Simulation summary

ScCl3 [R-3]
functional: r²SCAN+rVV10 shifted to the HSE06 gap
refractive index at long wavelengths: 1.84
electronic permittivity: 3.39
refractive index at 589 nm: 1.88
birefringence at long wavelengths: 0.038
birefringence at 589 nm: 0.042
Abbe number: 29